Calculated properties

## Cu2ScO4 [C2/c]
harmonic phonons in HSE06 (with PBEsol+U's Born charges) results
per-axis RMS thermal displacement of Cu atoms at 298 K from HSE06: 0.063 Å
average vibrational frequency of Cu (HSE06): 266 cm⁻¹